DFT results

r2SCAN+rVV10 shifted to the HSE06 gap predicts that C18H12BrN5O in P-1 has a n(589 nm) at 23° from the b axis of 1.80, a refractive index at 589 nm for light polarized at 31° to a of 1.87 and a principal refractive index at 589 nm (axis inclined 19° to c) of 1.95.

r2SCAN+rVV10 shifted to the HSE06 gap predicts that AgBi2Cl8 in P-1 has a static refractive index n(0) of 2.10, an ε_inf of 4.43, a refractive index at a wavelength of 589 nm of 2.00, a Δn (long-wavelength limit) of 0.334, a Δn(589 nm) of 0.722 and a photon energy at which the direct absorption coefficient reaches 1 μm⁻¹ of 1.70 eV.

r²SCAN predicts that strontium titanium ruthenium oxide (Sr3TiRuO7) in No. 107 has a net magnetization of 0.2 μB/atom.

r²SCAN gives Ta3VFe2 in P4/mmm an avg. Bader vol. (Ta) of 16.1 Å³, an avg. Bader vol. (V) of 12.0 Å³ and an avg. Bader vol. (Fe) of 14.2 Å³.

r²SCAN predicts that LaMgRh2Ga2 in P-3m1 has an interband contribution to ε2 at 0.5 eV of 46, an interband contribution to ε2 at 0.75 eV of 38, an interband contribution to ε2 at 1 eV of 34, an interband contribution to ε2 at 1.25 eV of 25, an interband contribution to ε2 at 1.5 eV of 18 and an interband contribution to ε2 at 2 eV of 15.

r²SCAN gives the 151Eu Mössbauer effect in europium oxysulfate in No. 15 a Eu isomer shift relative to EuF3 of 0.7 mm/s.

r²SCAN predicts that Sc3Pd4In intermetallic in No. 123 has a B0 of 124 GPa.

r²SCAN predicts that Ti6IrAu intermetallic in No. 200 has a DOS(EF) (with SOC) of 0.74 per eV per atom.

r2SCAN+rVV10 shifted to the HSE06 gap predicts that KAuAsS3 in C2/m has a theoretical absorption onset energy minus bandgap of 0.48 eV, a photon energy at which the direct absorption coefficient reaches 10 μm⁻¹ of 2.67 eV, a direct-transition absorption coefficient α(589 nm) of 0.00 per μm and an ideal solar conversion efficiency of a 0.5 micron thick PV cell without phonon-assisted absorption of 12.8 %.

r2SCAN + spin-orbit coupling predicts that sodium bismuth indium oxide (Na2BiInO4) in No. 10 has a hole-band spin splitting of 0.00 meV, a linear spin-splitting coefficient for holes of 0.00 eV Å, an energy separation of the spin-split conduction bands of 0.00 meV and a linear spin-splitting coefficient of the conduction band of 0.00 eV Å.

r²SCAN gives Sc5Al2Te2 in Cmce a net magnetization of 0.2 μB/atom.

r²SCAN gives bismuth zinc iridium oxide (BiZn2IrO8) in No. 65 a Bi 6s partial density of states at the Fermi level per eV per Bi atom of 0.003, a Bi 6p partial density of states at the Fermi level per eV per Bi atom of 0.010, a Zn 3d partial density of states at the Fermi level per eV per Zn atom of 0.043, an Ir 5d partial density of states at the Fermi level per eV per Ir atom of 0.44 and an O 2p partial density of states at the Fermi level per eV per O atom of 0.13.

r²SCAN gives Sc2Pt5Ga intermetallic in No. 55 a D(EF) of 0.51 per eV per atom.

r²SCAN predicts that Ti4Nb2C3P3 in C2/c has a plasma energy ħω_p of 2.95 eV, a vF,rms of 3.74 ×10⁵ m/s, an electrical resistivity times electron MFP of 21.7 ×10⁻¹⁶ Ω m², a minimum plasma frequency of 2.24 eV, a plasma frequency along the direction where it is highest of 3.27 eV and a ρ × λ (best axis) of 17.6 ×10⁻¹⁶ Ω m².

r²SCAN gives calcium magnesium oxide in No. 62 a hull distance of 102 meV/atom, a cohesive energy of the solid of 5.36 eV/atom and a ρ of 3.40 g/cm3.

r²SCAN predicts that Mg2ZrCu in I4/mmm has a mean atomic volume of 19 Å³ per atom.

r²SCAN predicts that Pd6Cu2Ag intermetallic in No. 69 has an avg. Bader vol. (Pd) of 15.4 Å³, an avg. Bader vol. (Cu) of 11.4 Å³ and an avg. Bader vol. (Ag) of 14.8 Å³.

r2SCAN+rVV10 predicts that C16H12N2S in P-1 has an avg. Bader vol. (C) of 10.3 Å³, an avg. Bader vol. (H) of 6.7 Å³, an avg. Bader vol. (N) of 19.1 Å³ and an avg. Bader vol. (S) of 24.9 Å³.

r2SCAN+rVV10 gives barium mercury tin sulfide (BaHgSnS4) in No. 40 an electron density-of-states effective mass of 0.36 m_0, an effective DOS Nc (T = 300 K) of 5.4e+18 cm⁻³, a CB1–CB2 separation of 0.48 eV, an effective hole mass of 1.1 m_0, a hole DOS effective mass of 1.9 m_0 and a Nv at 300 K of 6.6e+19 cm⁻³.

r²SCAN gives VCrNi6 in Pmm2 a V 3d PDOS per atom integrated over occupied states of 3.9, a mean energy of the filled vanadium 3d states measured from the Fermi level of -2.60 eV, a Cr 3d PDOS per atom integrated over occupied states of 5.1, a mean energy of the filled chromium 3d states measured from the Fermi level of -2.48 eV, a Ni 3d PDOS per atom integrated over occupied states of 8.8 and a mean energy of the filled nickel 3d states measured from the Fermi level of -2.22 eV.

r2SCAN+rVV10 predicts that CsNaSr2Cl6 in R3 has an effective hole mass parallel to the ab plane of 4.6 m_0 and an effective mass of holes in the c direction of 13 m_0.

r²SCAN predicts that rubidium gallium oxide (RbGaO2) in No. 122 has an electron band mass of 0.38 m_0.

r²SCAN gives LaNiIrSnP in No. 129 an interband contribution to ε2 at 3 eV of 13 and an interband contribution to ε2 at 5 eV of 9.9.

r²SCAN predicts that LiSrBO3 in No. 14 has an electron density-of-states effective mass of 0.56 m_0, an effective DOS Nc (T = 300 K) of 1.1e+19 cm⁻³, a CB1–CB2 separation of 0.99 eV, an effective hole mass of 3.5 m_0, a hole DOS effective mass of 4.4 m_0 and a Nv at 300 K of 2.3e+20 cm⁻³.

r²SCAN predicts that Cu2AgGa8 in C2/m has an intensity reflection coefficient at 450 nm of 79 %, an intensity reflection coefficient at 550 nm of 79 %, an intensity reflection coefficient at 633 nm of 79 % and an intensity reflection coefficient at 650 nm of 79 %.

r²SCAN predicts that NaZnIn(SO4)3 in No. 161 has a Zn 3d PDOS per atom integrated over occupied states of 10, a zinc 3d band centre (filled states only, valence band top at zero) of -3.66 eV, an In 5s PDOS per atom integrated over occupied states of 0.5, an indium 5s band centre (filled states only, valence band top at zero) of -7.62 eV, an In 5p PDOS per atom integrated over occupied states of 0.8 and an indium 5p band centre (filled states only, valence band top at zero) of -6.12 eV.

r²SCAN gives La2Mn2Fe15 in R-3m a net magnetization of 2.4 μB/atom.

r²SCAN predicts that CaPtGaAl2 intermetallic in No. 107 has a B0 of 88 GPa.

r2SCAN+U+rVV10 gives lead tin vanadium chloride (PbSnVCl6) in No. 163 an avg. Bader vol. (Pb) of 24.1 Å³, an avg. Bader vol. (Sn) of 22.8 Å³, an avg. Bader vol. (V) of 11.5 Å³ and an avg. Bader vol. (Cl) of 30.8 Å³.

r²SCAN predicts that Au6Zn7 intermetallic in No. 166 has an intensity reflection coefficient at 450 nm of 72 %, an intensity reflection coefficient at 550 nm of 72 %, an intensity reflection coefficient at 633 nm of 74 % and an intensity reflection coefficient at 650 nm of 74 %.

r²SCAN gives YMgAl2 intermetallic in No. 123 an Y 4d partial density of states at the Fermi level per eV per Y atom of 0.53 and an Al 3p partial density of states at the Fermi level per eV per Al atom of 0.23.

HSE predicts that SrMgV(PO4)2 in No. 2 has a largest magnitude of the magnetisation integrated over one V-centred atomic sphere of 2.21 μ_B.